crystal & symmetry & case & method & result & experiment \\
\hline
TlSbSe2 & P2_1/m, No. 11 & - & r2SCAN+rVV10 & energy of formation -0.39 eV/atom & - \\
In4C6Te5 & R3m, No. 160 & - & r2SCAN+rVV10 & energy of formation -0.23 eV/atom & - \\
Sc3Au3Sb4 & I-43d, No. 220 & temperature: 600, bands: hse06, carriers: holes, doping: 19 & AMSET without the carriers' screening of phonons (r2SCAN's bands fitted to HSE06's, with spin-orbit coupling) & Seebeck coefficient with 10¹⁹ holes per cm³ at 600 K by AMSET 562 μV/K; peak power factor with holes at 600 K by AMSET 76.2 μW/(cm K²); peak power factor with holes at 600 K by AMSET along the best axis 76.2 μW/(cm K²); ratio of the best axis's peak power factor with holes at 600 K by AMSET to the worst axis's at that doping 1.0; peak figure of merit with holes at 600 K for an assumed lattice 2.38 & - \\
LiTi6C5O2 & R-3m, No. 166 & - & r²SCAN & bulk modulus 207 GPa & - \\
PrMoO3 & Pnma, No. 62 & double counting: following, bands: r2scan, kelvin: 600, wavelength: 633 & r2SCAN+DMFT at 600 K with no U on the anions, paramagnetic, at long wavelengths & long-wave refractive index by DMFT 2.72 & - \\
TiGeO4 & Cmmm, No. 65 & temperature: 300 & Boltzmann equation in PET-MAD, on a structure that the potential relaxed and DFT didn't & share of the lattice thermal conductivity that is tunnelling between modes at 300 K by the Boltzmann equation in a learned potential 2.98 %; share of the heat-carrying phonons' scattering that is by four-phonon collisions at 300 K by the Boltzmann equation in a learned potential 8.3 %; free path beyond which half of the heat is carried at 300 K by the Boltzmann equation in a learned potential 18.8 nm; lattice thermal conductivity along a at 300 K by the Boltzmann equation in a learned potential 14.60 W/(m K); lattice thermal conductivity along b at 300 K by the Boltzmann equation in a learned potential 12.12 W/(m K); lattice thermal conductivity along c at 300 K by the Boltzmann equation in a learned potential 25.17 W/(m K) & - \\
FeCoNiGa & F-43m, No. 216 & double counting: fixed, bands: r2scan, kelvin: 600 & r2SCAN+DMFT at 600 K with a fixed double counting & resistivity's change with a tenth of the assumed scattering rate 5 %; paramagnet's power factor at 600 K by DMFT 4.0 μW/(cm K²); paramagnet's electronic thermal conductivity at 600 K by DMFT 9.8 W/(m K) & - \\
MoRe4B3 & Cmcm, No. 63 & - & r²SCAN & net moment 0.00 μB/atom & - \\
Tm3S4 & Cmmm & (010) surface & r²SCAN & surface energy 0.68 J/m2 & - \\
V2TcC & R-3m, No. 166 & - & r²SCAN & shear modulus 88 GPa; Young's modulus 238 GPa & - \\
ThMo6Se2S6 & R-3 & - & r²SCAN & volume 18.9 Å³/atom & - \\
thallium metaniobate & R3m, No. 160 & - & r²SCAN & volume 13.9 Å³/atom & - \\
baddeleyite-type titanium(IV) oxide & - & - & r²SCAN & density 4.58 g/cm³; energy above competing phases 42 meV/atom; cohesive energy 6.73 eV/atom & density = 4.72 g/cm³ (akaogiite); TiO2 (phase not stated): cohesive energy = 6.62 eV per atom \\
K4Sr28Sn11Bi28 & P-4, No. 81 & - & r2SCAN+rVV10 & energy of formation -0.78 eV/atom & - \\
PrNi2AlSi2 & Cmmm, No. 65 & - & GGA-PBEsol & density 6.30 g/cm³; states at Fermi level 0.33 per eV per atom & - \\
Co2AlSi2 & P-4c2, No. 116 & - & r²SCAN & volume 12.3 Å³/atom & - \\
bismuth tellurium iodide & Pmmn, No. 59 & - & HSE & calculated least direct gap 0.88 eV; calculated band gap with spin-orbit coupling 0.36 eV & BiTeI (P-3m1): band gap = 0.38 eV; BiTeI (P3m1): optical gap = 0.45 eV (295 K, indirect edge, includes participating phonon energy, absorption edge) \\
Nb4C3N & I4/mmm & - & r²SCAN & energy of formation -0.77 eV/atom & - \\
LuYO2S & P3m1, No. 156 & temperature: 300 & HSE & lattice thermal conductivity along c at 300 K by the Boltzmann equation in HSE06 8.39 W/(m K) & - \\
Sr3LaO4 & Pm-3m, No. 221 & - & GGA-PBEsol & volume 16.6 Å³/atom & - \\
LaMgTaO5 & P4/nmm, No. 129 & - & HSE & calculated band gap 4.52 eV & - \\
ferrous aluminate & I4_1/amd, No. 141 & - & r2SCAN+U & energy of formation -2.86 eV/atom & FeAl2O4 (hercynite, Fd-3m): formation enthalpy = -1966.5 kJ/mol (298 K) \\
SrMg2InGaN4 & P4_2/m, No. 84 & - & HSE & calculated band gap 2.18 eV & - \\
Zn2AuInTe4 & Pc & - & r2SCAN+rVV10 & shear modulus 20 GPa; Young's modulus 53 GPa & - \\